Computed values

## Si(001)/SiO₂ interface, model 2, Si dangling bond (backed by three Si, a model of the Pb1 centre) near the interface, 1.1 Å into the Si from interface 2, total charge 0, reaction: Si• + H2 → Si-H + H
LC-ωPBE results
remark: one path at one site in one model; the same calculation in HSE06 missed its lab check
reaction energy ΔE_r with non-interacting reactants and non-interacting products: 1.11 eV